Calculated properties

Within rMS-RPBEl, orthorhombic VWPd₂ in Cmmm, No. 65 is found to have a ΔEf of -0.1 eV per atom.

Within DFT-LDA, monoclinic YSc₃O₈ in Cm, No. 8 (+1.6% biaxial strain in the (010) plane, other dimensions held) is found to have a theoretical Eg^dir of 3.299 eV.

Within r2SCAN+rVV10, monoclinic Zn₂F₃I in Cm, No. 8 is found to have an average volume per atom of 21 Å3/atom.

monoclinic CaZrSi₂O₇ in C2, No. 5 was studied in GGA-PBEsol, where its ΔEf equals -3.2 eV per atom.

Within GGA-PBEsol, tetragonal MgWRu₂ in P4/mmm, No. 123 is found to have a D(E) averaged from about 0.2 eV below to about 0.2 eV above EF of 0.382 states/eV per atom, a mean magnitude of the group velocity on the Fermi surface of 4.292 10⁵ m/s, a modulus of rigidity (Hill average) of 103.2 GPa, an E_VRH of 262.2 GPa, an elastic constant C11 of 335.5 GPa and an elastic constant C12 of 168.6 GPa.

monoclinic GaAl₂BSb₄ in Pm, No. 6 was studied in DFT-LDA, where its average volume per atom equals 25 Å3/atom.

Within GGA-PBEsol, monoclinic Ti₄Rh₃Au₅ in C2/m, No. 12 is found to have an average volume per atom of 15 Å3/atom.

Within SG4, monoclinic ordered Zr₀.₂₅Ti₀.₇₅Si in Cm, No. 8 is found to have a D(E) averaged from about 0.2 eV below to about 0.2 eV above EF of 0.384 states/eV per atom.